PBE0-D3(BJ)//ωB97X-D3(BJ) gives the gas-phase dissociative ionization e⁻ + SnMe3(SMe) → SnMe3⁺ + SMe + 2 e⁻ (remark: not checked against measurements) a thermochemical threshold energy at 0 K of 9.32 eV.

r²SCAN-D4//ωB97X-D3(BJ) gives the gas-phase DEA reaction e⁻ + PdBr → Pd⁻ + Br (remark: not checked against measurements; includes a large, rough spin-orbit shift) a thermochemical threshold energy at 0 K of 2.02 eV.

B2GP-PLYP-D3(BJ)//ωB97X-D3(BJ) predicts that electron-impact dissociative attachment of LaOCl gas forming LaCl and O⁻ (remark: not checked against measurements; a ground state's spin is unsure) has a thermochemical threshold energy at 0 K of 6.20 eV.

r²SCAN-D4//ωB97X-D3(BJ) gives the dissociative attachment of a free electron to RuF(CO)$_{2}$ (gas phase, products Ru(CO)$_{2}$⁻ and F) (remark: not checked against measurements) a thermochemical threshold energy at 0 K of 3.50 eV.

CCSD(T)//ωB97X-D3(BJ) gives the dissociative attachment of a free electron to BBrI$_{2}$ (gas phase, products BBrI⁻ and I) (remark: not checked against measurements) a thermochemical threshold energy at 0 K of 1.43 eV.

PBE0-D3(BJ)//ωB97X-D3(BJ) gives the gas-phase dissociative electron attachment e⁻ + Mg(OH)(OMe) → Mg(OH) + OCH3⁻ (remark: not checked against measurements) a thermochemical threshold energy at 0 K of 2.38 eV.

B2GP-PLYP-D3(BJ)//ωB97X-D3(BJ) gives the gas-phase dissociative ionization e⁻ + Mo(PhEt)(CO)2 → Mo(PhEt)(CO)⁺ + CO + 2 e⁻ (PhEt: ethylbenzene) (remark: not checked against measurements) a thermochemical threshold energy at 0 K of 8.62 eV.

r²SCAN-D4//ωB97X-D3(BJ) predicts that the gas-phase dissociative electron attachment e⁻ + AlF3(OMe2) → AlF2(OMe2) + F⁻ (remark: not checked against measurements) has a thermochemical threshold energy at 0 K of 3.70 eV.

PBE0-D3(BJ)//ωB97X-D3(BJ) predicts that electron-impact ion-pair formation from gas-phase SiOFBr giving SiFBr⁺ and O⁻ (remark: not checked against measurements) has a thermochemical threshold energy at 0 K of 13.62 eV.

r²SCAN-D4//ωB97X-D3(BJ) gives the gas-phase dissociative ionization e⁻ + PH2(SiMe3) → PH2 + SiMe3⁺ + 2 e⁻ (remark: not checked against measurements) a thermochemical threshold energy at 0 K of 9.31 eV.

r²SCAN-D4//ωB97X-D3(BJ) predicts that electron-impact ion-pair formation from gas-phase TiCl$_{3}$(OH) giving TiCl$_{2}$(OH)⁺ and Cl⁻ (remark: not checked against measurements) has a thermochemical threshold energy at 0 K of 8.87 eV.

ωB97M-V//ωB97X-D3(BJ) predicts that the gas-phase dissociative electron attachment e⁻ + Ru(acac)2 → Ru(acac)⁻ + acac (acac: acetylacetonato) (remark: not checked against measurements) has a thermochemical threshold energy at 0 K of 3.88 eV.

r²SCAN-D4//ωB97X-D3(BJ) gives the gas-phase ion-pair formation e⁻ + SnCl4(PMe3) → SnCl4⁻ + PMe3⁺ + e⁻ (remark: not checked against measurements) a thermochemical threshold energy at 0 K of 5.91 eV.

r²SCAN-D4//ωB97X-D3(BJ) predicts that the gas-phase dissociative ionization e⁻ + AsH2(NHtBu) → AsH2 + NHtBu⁺ (rearranged) + 2 e⁻ (remark: not checked against measurements) has a thermochemical threshold energy at 0 K of 7.32 eV.

ωB97M-V//ωB97X-D3(BJ) predicts that the gas-phase ion-pair formation e⁻ + butyrolactone → C4H5O2⁺ (SMILES O=C1[CH]CCO1) (rearranged) + H⁻ + e⁻ (parent molecule: γ-butyrolactone) (remark: not checked against measurements) has a thermochemical threshold energy at 0 K of 11.62 eV.

B2GP-PLYP-D3(BJ)//ωB97X-D3(BJ) predicts that dissociative electron attachment to gas-phase SeO yielding O⁻ and Se (remark: not checked against measurements) has a thermochemical threshold energy at 0 K of 2.97 eV.

B2GP-PLYP-D3(BJ)//ωB97X-D3(BJ) gives the gas-phase ion-pair formation e⁻ + SiMe(OEt) → Si(OEt)⁺ + CH3⁻ + e⁻ (remark: not checked against measurements) a thermochemical threshold energy at 0 K of 9.13 eV.

CCSD(T)//ωB97X-D3(BJ) predicts that the gas-phase dissociative electron attachment e⁻ + SnOI → SnO⁻ + I (remark: not checked against measurements) has a thermochemical threshold energy at 0 K of -0.10 eV.

B2GP-PLYP-D3(BJ)//ωB97X-D3(BJ) gives the gas-phase dissociative ionization e⁻ + MnCp(NH2) → Mn(NH2) + Cp⁺ + 2 e⁻ (remark: not checked against measurements; a ground state's spin is unsure) a thermochemical threshold energy at 0 K of 11.62 eV.

B2GP-PLYP-D3(BJ)//ωB97X-D3(BJ) gives the gas-phase electron-impact dissociative ionization e + WOCl$_{2}$ → WOCl⁺ + Cl + 2e (remark: not checked against measurements; a ground state's spin is unsure) a thermochemical threshold energy at 0 K of 13.11 eV.

r²SCAN-D4//ωB97X-D3(BJ) predicts that the gas-phase dissociative ionization e⁻ + CH2=C=O → CHCO + H⁺ + 2 e⁻ (parent molecule: ketene) has a thermochemical threshold energy at 0 K of 17.90 eV.

ωB97M-V//ωB97X-D3(BJ) gives the polar dissociation of an isolated SnH(NH$_{2}$)$_{3}$ molecule to SnH(NH$_{2}$)$_{2}$⁺ and NH$_{2}$⁻ by electron impact (remark: not checked against measurements) a thermochemical threshold energy at 0 K of 9.10 eV.

r²SCAN-D4//ωB97X-D3(BJ) predicts that electron-impact ion-pair formation from gas-phase GeS$_{2}$ giving GeS⁺ and S⁻ (remark: not checked against measurements) has a thermochemical threshold energy at 0 K of 10.75 eV.

ωB97M-V//ωB97X-D3(BJ) gives electron-impact dissociative attachment of Nb(SiH$_{3}$)F$_{4}$ gas forming Nb(SiH$_{3}$)F$_{3}$ and F⁻ (remark: not checked against measurements) a thermochemical threshold energy at 0 K of 1.85 eV.

r²SCAN-D4//ωB97X-D3(BJ) predicts that the gas-phase dissociative ionization e⁻ + ZrCpH → ZrCp + H⁺ + 2 e⁻ (remark: not checked against measurements; a ground state's spin is unsure) has a thermochemical threshold energy at 0 K of 16.66 eV.

B2GP-PLYP-D3(BJ)//ωB97X-D3(BJ) predicts that electron-impact ion-pair formation from gas-phase GaH(NH$_{2}$)$_{2}$ giving Ga(NH$_{2}$)$_{2}$⁺ and H⁻ (remark: not checked against measurements) has a thermochemical threshold energy at 0 K of 9.57 eV.

PBE0-D3(BJ)//ωB97X-D3(BJ) predicts that the gas-phase dissociative electron attachment e⁻ + TiHCl → TiCl + H⁻ (remark: not checked against measurements) has a thermochemical threshold energy at 0 K of 2.06 eV.

ωB97M-V//ωB97X-D3(BJ) predicts that the gas-phase dissociative ionization e⁻ + SO2H2 → HSO2 + H⁺ + 2 e⁻ (remark: not checked against measurements) has a thermochemical threshold energy at 0 K of 16.38 eV.

r²SCAN-D4//ωB97X-D3(BJ) gives electron-impact dissociative attachment of AlHBr$_{2}$ gas forming AlBr$_{2}$ and H⁻ (remark: not checked against measurements) a thermochemical threshold energy at 0 K of 2.63 eV.

ωB97M-V//ωB97X-D3(BJ) predicts that the gas-phase dissociative electron attachment e⁻ + YCl3(NHMe2) → YCl2(NHMe2)⁻ + Cl (remark: not checked against measurements) has a thermochemical threshold energy at 0 K of 5.04 eV.

CCSD(T)//ωB97X-D3(BJ) predicts that electron-impact ion-pair formation from gas-phase SiHFCl giving SiHF⁺ and Cl⁻ (remark: not checked against measurements) has a thermochemical threshold energy at 0 K of 9.29 eV.

CCSD(T)//ωB97X-D3(BJ) gives the gas-phase dissociative ionization e⁻ + BMeCl2 → BCl2 + CH3⁺ + 2 e⁻ (remark: not checked against measurements) a thermochemical threshold energy at 0 K of 14.30 eV.